{"compound": "polar orthorhombic (Pca21) ZrO2 with Ca on 3.12% of the cation sites and compensating vacancies on 1.56% of the O sites", "system": "clamped to the polar phase's (111) plane at +1% biaxial strain, in its own lowest orientation, one quasi-random Zr31CaO63 cell", "method": "HSE06 on r²SCAN+rVV10 geometries", "remark": "not checked against measurements", "offset of the highest occupied level from that of the polar Pca2_1 film, aligned at the anions [eV]": 0.00, "ΔE_CBM vs polar Pca21 film (anion alignment) [eV]": 0.00}
{"compound": "m-phase ZrO2 (P21/c) with a germanium content of 6.25% of all cations", "system": "coherent with the (001) plane of the polar phase at 0% biaxial strain, in its own most stable orientation, one SQS supercell (Zr30Ge2O64)", "method": "HSE06 on r²SCAN+rVV10 geometries", "remark": "not checked against measurements", "offset of the highest occupied level from that of the polar Pca2_1 film, aligned at the anions [eV]": 0.08, "ΔE_CBM vs polar Pca21 film (anion alignment) [eV]": -0.40}
{"compound": "non-polar orthorhombic HfO2 (space group Pbcn) doped with 6.25 cat.% Si", "system": "coherent with the (001) plane of the polar phase at -2% biaxial strain, in its own most stable orientation, one SQS supercell (Hf30Si2O64)", "method": "HSE06 on r²SCAN+rVV10 geometries", "remark": "not checked against measurements", "offset of the highest occupied level from that of the polar Pca2_1 film, aligned at the anions [eV]": -0.32, "ΔE_CBM vs polar Pca21 film (anion alignment) [eV]": -0.06}
{"compound": "Ca-substituted polar orthorhombic Hf0.5Zr0.5O2 with Ca on 3.12% of cation sites and 1.56% of the O sites vacant to compensate it", "system": "coherent with the (111) plane of the polar phase at +2% biaxial strain, in its own most stable orientation, one SQS supercell (Zr16Hf15CaO63)", "method": "HSE06 on r²SCAN+rVV10 geometries", "remark": "not checked against measurements", "offset of the highest occupied level from that of the polar Pca2_1 film, aligned at the anions [eV]": 0.00, "ΔE_CBM vs polar Pca21 film (anion alignment) [eV]": 0.00}
{"compound": "polar orthorhombic (Pca21) ZrO2 with Y on 6.25% of the cation sites and Ta on 6.25% of the cation sites", "system": "clamped to the polar phase's (001) plane at -2% biaxial strain, in its own lowest orientation, one quasi-random Zr28Y2Ta2O64 cell", "method": "HSE06 on r²SCAN+rVV10 geometries", "remark": "not checked against measurements", "offset of the highest occupied level from that of the polar Pca2_1 film, aligned at the anions [eV]": -0.04, "ΔE_CBM vs polar Pca21 film (anion alignment) [eV]": -0.06}
{"compound": "Y-substituted polar orthorhombic ZrO2 with Y on 6.25% of cation sites and 1.56% of the O sites vacant to compensate it", "system": "coherent with the (111) plane of the polar phase at -2% biaxial strain, in its own most stable orientation, one SQS supercell (Zr30Y2O63)", "method": "HSE06 on r²SCAN+rVV10 geometries", "remark": "not checked against measurements", "offset of the highest occupied level from that of the polar Pca2_1 film, aligned at the anions [eV]": 0.00, "ΔE_CBM vs polar Pca21 film (anion alignment) [eV]": -0.01}
{"compound": "Sc-doped Pbcn Hf0.5Zr0.5O2 (6.25 cat.% Sc) with compensating O vacancies on 1.56% of O sites", "system": "coherent with the (001) plane of the polar phase at -3% biaxial strain, in its own most stable orientation, one SQS supercell (Hf15Zr15Sc2O63)", "method": "HSE06 on r²SCAN+rVV10 geometries", "remark": "not checked against measurements", "offset of the highest occupied level from that of the polar Pca2_1 film, aligned at the anions [eV]": -0.43, "ΔE_CBM vs polar Pca21 film (anion alignment) [eV]": -0.19}
{"compound": "polar orthorhombic (Pca21) Hf0.5Zr0.5O2 with Mg on 3.12% of the cation sites and compensating vacancies on 1.56% of the O sites", "system": "clamped to the polar phase's (111) plane at -3% biaxial strain, in its own lowest orientation, one quasi-random Zr16Hf15MgO63 cell", "method": "HSE06 on r²SCAN+rVV10 geometries", "remark": "not checked against measurements", "offset of the highest occupied level from that of the polar Pca2_1 film, aligned at the anions [eV]": 0.00, "ΔE_CBM vs polar Pca21 film (anion alignment) [eV]": 0.00}
{"compound": "tetragonal (P42/nmc) HfO2 with Al on 6.25% of the cation sites and compensating vacancies on 1.56% of the O sites", "system": "clamped to the polar phase's (111) plane at 0% biaxial strain, in its own lowest orientation, one quasi-random Hf30Al2O63 cell", "method": "HSE06 on r²SCAN+rVV10 geometries", "remark": "not checked against measurements; the tetragonal cell is distorted, and is tetragonal only on average", "offset of the highest occupied level from that of the polar Pca2_1 film, aligned at the anions [eV]": -0.07, "ΔE_CBM vs polar Pca21 film (anion alignment) [eV]": 0.42}
{"compound": "La-doped monoclinic Hf0.5Zr0.5O2 (P21/c) with La on 6.25% of cation sites and charge-compensating vacancies on 1.56% of O sites", "system": "coherent with the (001) plane of the polar phase at -3% biaxial strain, in its own most stable orientation, one SQS supercell (Hf15Zr15La2O63)", "method": "HSE06 on r²SCAN+rVV10 geometries", "remark": "not checked against measurements", "offset of the highest occupied level from that of the polar Pca2_1 film, aligned at the anions [eV]": -0.02, "ΔE_CBM vs polar Pca21 film (anion alignment) [eV]": -0.17}
{"compound": "Mg-doped tetragonal (P42/nmc) ZrO2 with Mg on 3.12% of cation sites and compensating vacancies on 1.56% of O sites", "system": "coherent with the (111) plane of the polar phase at +1% biaxial strain, in its own most stable orientation, one SQS supercell (Zr31MgO63)", "method": "HSE06 on r²SCAN+rVV10 geometries", "remark": "not checked against measurements", "offset of the highest occupied level from that of the polar Pca2_1 film, aligned at the anions [eV]": -0.15, "ΔE_CBM vs polar Pca21 film (anion alignment) [eV]": 0.32}
{"compound": "Ba-doped tetragonal (P42/nmc) HfO2 with Ba on 3.12% of cation sites and compensating vacancies on 1.56% of O sites", "system": "coherent with the (001) plane of the polar phase at 0% biaxial strain, in its own most stable orientation, one SQS supercell (Hf31BaO63)", "method": "HSE06 on r²SCAN+rVV10 geometries", "remark": "not checked against measurements; the tetragonal cell is distorted, and is tetragonal only on average", "offset of the highest occupied level from that of the polar Pca2_1 film, aligned at the anions [eV]": -0.09, "ΔE_CBM vs polar Pca21 film (anion alignment) [eV]": 0.28}
{"compound": "polar orthorhombic (Pca21) Hf0.5Zr0.5O2 with Ge on 6.25% of the cation sites", "system": "clamped to the polar phase's (111) plane at -2% biaxial strain, in its own lowest orientation, one quasi-random Hf15Zr15Ge2O64 cell", "method": "HSE06 on r²SCAN+rVV10 geometries", "remark": "not checked against measurements", "offset of the highest occupied level from that of the polar Pca2_1 film, aligned at the anions [eV]": 0.00, "ΔE_CBM vs polar Pca21 film (anion alignment) [eV]": 0.00}
{"compound": "Sc-substituted polar orthorhombic ZrO2 with Sc on 6.25% of cation sites and 1.56% of the O sites vacant to compensate it", "system": "coherent with the (001) plane of the polar phase at +1% biaxial strain, in its own most stable orientation, one SQS supercell (Zr30Sc2O63)", "method": "HSE06 on r²SCAN+rVV10 geometries", "remark": "not checked against measurements", "offset of the highest occupied level from that of the polar Pca2_1 film, aligned at the anions [eV]": -0.01, "ΔE_CBM vs polar Pca21 film (anion alignment) [eV]": 0.02}
{"compound": "orthorhombic Pbcn HfO2", "system": "εxx = εyy = +1% referred to the polar phase's (001) plane, this phase's own lowest-energy orientation", "method": "HSE06 on r²SCAN+rVV10 geometries", "remark": "not checked against measurements", "offset of the highest occupied level from that of the polar Pca2_1 film, aligned at the anions [eV]": -0.23, "ΔE_CBM vs polar Pca21 film (anion alignment) [eV]": -0.08}
{"compound": "t-phase ZrO2 (space group P42/nmc) with 6.25 cation% Si", "system": "coherent with the (001) plane of the polar phase at -3% biaxial strain, in its own most stable orientation, one SQS supercell (Zr30Si2O64)", "method": "HSE06 on r²SCAN+rVV10 geometries", "remark": "not checked against measurements; the tetragonal cell is distorted, and is tetragonal only on average", "offset of the highest occupied level from that of the polar Pca2_1 film, aligned at the anions [eV]": -0.20, "ΔE_CBM vs polar Pca21 film (anion alignment) [eV]": 0.14}
{"compound": "antipolar o-ZrO2 (Pbca) with 3.12% Ba cation substitution compensated by 1.56% vacancies on the O sublattice", "system": "coherent with the (001) plane of the polar phase at +1% biaxial strain, in its own most stable orientation, one SQS supercell (Zr31BaO63)", "method": "HSE06 on r²SCAN+rVV10 geometries", "remark": "not checked against measurements", "offset of the highest occupied level from that of the polar Pca2_1 film, aligned at the anions [eV]": -0.08, "ΔE_CBM vs polar Pca21 film (anion alignment) [eV]": 0.01}
{"compound": "Ti-alloyed polar Pca2₁ ZrO2 with Ti on 6.25% of cation sites", "system": "coherent with the (001) plane of the polar phase at -3% biaxial strain, in its own most stable orientation, one SQS supercell (Zr30Ti2O64)", "method": "HSE06 on r²SCAN+rVV10 geometries", "remark": "not checked against measurements", "offset of the highest occupied level from that of the polar Pca2_1 film, aligned at the anions [eV]": -0.11, "ΔE_CBM vs polar Pca21 film (anion alignment) [eV]": -0.09}
{"compound": "t-phase HfO2 (space group P42/nmc) with 6.25 cation% Ce", "system": "coherent with the (111) plane of the polar phase at +2% biaxial strain, in its own most stable orientation, one SQS supercell (Hf30Ce2O64)", "method": "HSE06 on r²SCAN+rVV10 geometries", "remark": "not checked against measurements; the tetragonal cell is distorted, and is tetragonal only on average", "offset of the highest occupied level from that of the polar Pca2_1 film, aligned at the anions [eV]": -0.06, "ΔE_CBM vs polar Pca21 film (anion alignment) [eV]": 0.03}
{"compound": "monoclinic (P21/c) ZrO2", "system": "clamped to the polar phase's (001) plane at +1% biaxial strain, in its own lowest orientation", "method": "HSE06 on r²SCAN+rVV10 geometries", "remark": "not checked against measurements", "offset of the highest occupied level from that of the polar Pca2_1 film, aligned at the anions [eV]": -0.06, "ΔE_CBM vs polar Pca21 film (anion alignment) [eV]": -0.32}
{"compound": "monoclinic P21/c HfO2 with uncompensated V_O on 3.12% of the O sites", "system": "epitaxially matched to polar-phase (001) at 0% in-plane biaxial strain, oriented to minimize its own energy, Hf32O62 cell", "method": "HSE06 on r²SCAN+rVV10 geometries", "remark": "not checked against measurements", "offset of the highest occupied level from that of the polar Pca2_1 film, aligned at the anions [eV]": 0.35, "ΔE_CBM vs polar Pca21 film (anion alignment) [eV]": 0.14}
{"compound": "P42/nmc tetragonal modification of Hf0.5Zr0.5O2", "system": "coherent with the (111) plane of the polar phase at -2% biaxial strain, in its own most stable orientation, one SQS supercell (Hf16Zr16O64)", "method": "HSE06 on r²SCAN+rVV10 geometries", "remark": "not checked against measurements; the tetragonal cell is distorted, and is tetragonal only on average", "offset of the highest occupied level from that of the polar Pca2_1 film, aligned at the anions [eV]": -0.12, "ΔE_CBM vs polar Pca21 film (anion alignment) [eV]": -0.35}
{"compound": "tetragonal (P42/nmc) Hf0.5Zr0.5O2 with Ce on 6.25% of the cation sites", "system": "clamped to the polar phase's (111) plane at +1% biaxial strain, in its own lowest orientation, one quasi-random Hf15Zr15Ce2O64 cell", "method": "HSE06 on r²SCAN+rVV10 geometries", "remark": "not checked against measurements", "offset of the highest occupied level from that of the polar Pca2_1 film, aligned at the anions [eV]": -0.20, "ΔE_CBM vs polar Pca21 film (anion alignment) [eV]": 0.10}
{"compound": "substoichiometric antipolar Pbca HfO2 missing 1.56% of its oxygen atoms, with the vacancies uncompensated", "system": "epitaxially matched to polar-phase (001) at +2% in-plane biaxial strain, oriented to minimize its own energy, Hf32O63 cell", "method": "HSE06 on r²SCAN+rVV10 geometries", "remark": "not checked against measurements", "offset of the highest occupied level from that of the polar Pca2_1 film, aligned at the anions [eV]": -0.07, "ΔE_CBM vs polar Pca21 film (anion alignment) [eV]": -0.07}